Calculated properties

Q: What does PET-OMAD-S (machine-learned potential) give for Hf<sub>3</sub>SnO<sub>8</sub> [No. 25] (ε_[100] = +1%, uniaxial)?
A: The atomic volume is 11.1 Å3/atom.

Task: estimate the DFT-PBEsol result for rock-salt vanadium nitride (remark: without LO-TO splitting).
Answer: highest-frequency Γ mode without LO–TO splitting 393 cm⁻¹